Calculated properties

We ran DFT-PBE on substitutional N on the O site (2-fold site) in LaCu2InO4 (C2/m) (ε_biaxial = +2%, strain plane (001) in the ordered-cell basis, N doping level 25%) and found that its a is 11.92 Å, its b lattice parameter is 3.716 Å, its unit-cell parameter c is 6.146 Å, its average distance from the dopant site to its nearest neighbor is 1.774 Å and its lattice volume change on a per-atom basis is 0.222 %.

When Sb4SeS3Te2 (Pm) is calculated with PET-OMat-S+D3(BJ) (machine-learned potential), the polycrystalline shear modulus in the Voigt-Reuss-Hill approximation is 16.15 GPa, the aggregate Young's modulus Y (VRH) is 41.13 GPa, the highest phonon frequency at q = 0 for the cell used in the calculation is 241.3 1/cm, the mixing enthalpy with respect to R3m Sb2Se2Te and R3m Sb2S2Te is -1.954 meV/atom and the ν (Hill average) is 0.274.